r²SCAN predicts that KCa2(HPO4)(H2PO4)3·2H2O (space group No. 1) has a second-order elastic constant C45 of 2.2 GPa, a second-order elastic constant C46 of 3.0 GPa and a second-order elastic constant C56 of 6.3 GPa.